DFT results

Calculations on the (100) face of Zr4Mn in I4/m, No. 87 (film thickness 11.7 Å) with vdW-DF-C09 (remark: doubtful: it includes the strain energy of another functional's geometry) yield a surface energy per unit area of 2.30 J m⁻².

Calculations on the (111) face of L12 titanium trialuminide in Pm-3m, No. 221 (film thickness 11.4 Å) with r2SCAN yield a surface energy per unit area of 1.09 J m⁻².

With HSEsol, we obtain for the (110) face of Ir2Si in Fm-3m, No. 225 (film thickness 11.9 Å) (remark: doubtful: it includes the strain energy of another functional's geometry) a surface energy per unit area of 2.46 J m⁻².

Calculations on the (110) face of W4Mo4Cr in Fmmm, No. 69 (film thickness 8.0 Å) with HSE06 (remark: doubtful: it includes the strain energy of another functional's geometry) yield a surface energy per unit area of 3.75 J m⁻².